Simulation summary

Formula & Case & Theory & Remark & QCC C_Q for In-115 [MHz] \\
\hline
amorphous InGaZnO$_{4}$ cooled from the melt at 270 K/ps & In atom (bonded to 5 O; 3.36 Å from the defect) at an O vacancy (charge +2; the missing O was bonded to 3 In and 1 Ga; nearest metals In at 2.2 Å, In at 2.3 Å, Ga at 2.3 Å, In at 2.7 Å and In at 3.4 Å) & HSE06 on r2SCAN geometries & such values missed their lab check, which had only other elements; a learned potential made the glass; the structure isn't a minimum in HSE06; the sign means little, as η is near 1 & -266 \\